Calculated properties

Task: estimate the DFT (LDA) result for Pd₄SnPbGe₂ [Cc, monoclinic].
Answer: mean distance from Sn to its 8 nearest neighbours 2.831 Å and mean distance from Pb to its 8 nearest neighbours 2.898 Å